Al$_5$NbTi$_2$ [I4/mmm]
functional: PET-OMat-S (machine-learned potential)
formation energy: -0.38 eV per atom

In$_2$PdRh [P4/mmm], input structure: variant 1 in space group P4/mmm
functional: r2SCAN
formation energy: -0.52 eV per atom